Calculated properties

We ran r2SCAN+D3(BJ) on orthorhombic AlInTe3 (space group Cmc21) and found that its m_e* is 0.51 m₀.

When a neutral Os interstitial in RuOsTe4 (space group P2/m) (24-atom cell) is calculated with HSE06, the calculated energy of the lowest unoccupied state relative to the highest occupied state is 0.083 eV.

When rhombohedral Co3Fe6Y2Lu (space group R-3m) is calculated with PBEsol, the volume per atom is 14.2 Å³/atom.

When an As(Si) center in tetragonal Mg3Si2 (space group P4/mbm) (1 in every 16 substituted) is calculated with r2SCAN+SOC (remark: doubtful: it includes the strain energy of another functional's geometry), the substitution energy is -0.75 eV.